Simulation summary

[PET-OMAD-S (machine-learned potential)] rhombohedral Sc3In3GaN7 (space group R3m, no. 160): min. optical phonon freq. at Γ (imag. as negative) = 65.77 1/cm
[RPBE] rhombohedral ordered ZnS0.5Te0.5 (space group R3m, no. 160): min. optical phonon freq. at Γ (imag. as negative) = 61.96 1/cm
[PET-OMat-S (machine-learned potential)] hexagonal Ta2NbN3 (space group P-6m2, no. 187): min. optical phonon freq. at Γ (imag. as negative) = 67.98 1/cm
[r2SCAN+rVV10] 1T-TiSe2 (space group P-3m1), -3.6% biaxial strain in the (0001) plane: min. optical phonon freq. at Γ (imag. as negative) = 144.3 1/cm
[GGA-PBEsol] orthorhombic ordered Hf0.5Ti0.5O2 (space group Pmc21, no. 26), +0.75% biaxial strain in the (100) plane: min. optical phonon freq. at Γ (imag. as negative) = 31.86 1/cm, mean clamped-ion dielectric constant = 3.684, polarization-averaged long-wavelength refractive index = 1.919 [lab value: Hf0.5Ti0.5O2 (orthorhombic, Pbcn): refractive index = 2.2 (film, at 550 nm, annealed, XPS Hf:Ti 0.38:0.62)]
[PBE+D3(BJ)] trigonal zirconium ditelluride (space group P-3m1, no. 164), +1% biaxial strain in the (0001) plane: min. optical phonon freq. at Γ (imag. as negative) = 101.5 1/cm
[AM05] fluorite-type lanthanum dihydride: min. optical phonon freq. at Γ (imag. as negative) = 826.5 1/cm
[PBE+D3(BJ)] Bi2OSCl2 (space group P-4m2): min. optical phonon freq. at Γ (imag. as negative) = -81.78 1/cm
[PET-OMat-S (machine-learned potential)] tetragonal Ba2CoZnS4 (space group P4/mmm, no. 123): min. optical phonon freq. at Γ (imag. as negative) = 43.82 1/cm
[PBE+SOC] tetragonal RbPbBr2I (space group P4/mmm, no. 123): min. optical phonon freq. at Γ (imag. as negative) = -36.25 1/cm
[GGA-PBEsol] tetragonal ordered Cd0.25Zn0.75O (space group P4/mmm, no. 123): min. optical phonon freq. at Γ (imag. as negative) = 75.03 1/cm
[PET-OMat-S (machine-learned potential)] Li2Cu2MoS4 (space group I-42m): min. optical phonon freq. at Γ (imag. as negative) = 76.74 1/cm
[rev-vdW-DF2] orthorhombic boron nitride (space group Fmm2, no. 42), +0.75% biaxial strain in the (010) plane: min. optical phonon freq. at Γ (imag. as negative) = 747.5 1/cm
[GGA-PBEsol] rutile (titanium dioxide), -0.5% biaxial strain in the (001) plane: min. optical phonon freq. at Γ (imag. as negative) = 86.83 1/cm, mean clamped-ion dielectric constant = 7.984, polarization-averaged long-wavelength refractive index = 2.825 [lab value: unstrained TiO2 (rutile, P42/mnm): electronic permittivity = 7.37 (weighted mean over directions), refractive index = 2.58 (single crystal, at 633 nm)]
[GGA-PBE] Ag2CdSn (space group P3m1): min. optical phonon freq. at Γ (imag. as negative) = 29.17 1/cm
[SevenNet-l3i5 (machine-learned potential)] orthorhombic KBiNb2O6 (space group Amm2, no. 38): min. optical phonon freq. at Γ (imag. as negative) = -26.40 1/cm
[PBE+D3(BJ)] hexagonal ZrSSe (space group P-6m2, no. 187): min. optical phonon freq. at Γ (imag. as negative) = 24.31 1/cm
[MACE-MPA-0 (machine-learned potential)] trigonal Ag2PbAsI (space group P3m1, no. 156), +0.75% biaxial strain in the (0001) plane: min. optical phonon freq. at Γ (imag. as negative) = 21.77 1/cm
[vdW-DF-cx] trigonal copper indium diselenide (space group P3m1, no. 156), +2% biaxial strain in the (0001) plane: min. optical phonon freq. at Γ (imag. as negative) = 32.84 1/cm
[MACE-MPA-0 (machine-learned potential)] orthorhombic Hf2SnSiO8 (space group Imm2, no. 44): min. optical phonon freq. at Γ (imag. as negative) = 78.95 1/cm
[PET-OMat-S (machine-learned potential)] hexagonal zirconium carbide (space group P63/mmc, no. 194), at 15 GPa: min. optical phonon freq. at Γ (imag. as negative) = 220.4 1/cm
[GGA-PBEsol] orthorhombic niobium pentoxide (space group Pbam, no. 55), +0.5% uniaxial strain along [010]: min. optical phonon freq. at Γ (imag. as negative) = 50.51 1/cm, mean clamped-ion dielectric constant = 4.428, polarization-averaged long-wavelength refractive index = 2.104 [lab value: unstrained Nb2O5 (B, C2/c): refractive index = 2.64 (at 632.8 nm)]
[GFN1-xTB (tight binding)] 2H-tungsten diselenide, +3.6% biaxial strain in the (0001) plane, other dimensions held: min. optical phonon freq. at Γ (imag. as negative) = 17.68 1/cm
[SevenNet-l3i5 (machine-learned potential)] trigonal Lu2InGaO6 (space group P-3m1, no. 164): min. optical phonon freq. at Γ (imag. as negative) = -90.48 1/cm
[PET-OMat-S (machine-learned potential)] tetragonal MoWAl (space group I4mm, no. 107): min. optical phonon freq. at Γ (imag. as negative) = 161.1 1/cm
[r²SCAN] tetragonal Th2Tl (space group I4/mcm, no. 140): min. optical phonon freq. at Γ (imag. as negative) = 42.60 1/cm
[SevenNet-0 (machine-learned potential)] monoclinic cadmium sulfite (space group P21/m, no. 11), on the lattice of PbSO3: min. optical phonon freq. at Γ (imag. as negative) = 11.99 1/cm
[GFN1-xTB (tight binding)] B5P3AsSb (space group R3m): min. optical phonon freq. at Γ (imag. as negative) = 81.32 1/cm
[GGA-PBEsol] SnPbGe2 (space group Pmm2): min. optical phonon freq. at Γ (imag. as negative) = 27.25 1/cm
[PET-OMat-S (machine-learned potential)] trigonal ordered Hg0.5Zn0.5Te (space group P3m1, no. 156), +1% uniaxial strain along [0001]: min. optical phonon freq. at Γ (imag. as negative) = 28.66 1/cm
[PET-MAD-S 1.6 (machine-learned potential)] tetragonal Cd2Au (space group I4/mcm, no. 140): min. optical phonon freq. at Γ (imag. as negative) = 48.75 1/cm
[SevenNet-l3i5+D3(BJ) (machine-learned potential)] rhombohedral ordered Cd0.5Zn0.5O (space group R3m, no. 160): min. optical phonon freq. at Γ (imag. as negative) = 60.30 1/cm